crystal; functional; adatom–Re bond length (shortest) at the most stable site [Å]; zad − z_top(clean) at the lowest-energy site [Å]; QTAIM (Bader) charge at the minimum-energy site [e]; magnitude of the Hirshfeld atomic spin population N↑ − N↓ of the adatom at the minimum-energy site [μ_B]; hcp−fcc hollow-site energy difference [eV]
single Ni adatom on the Re(0001) surface; r2SCAN+rVV10; 2.40; 1.80; -0.15; 0.00; -0.285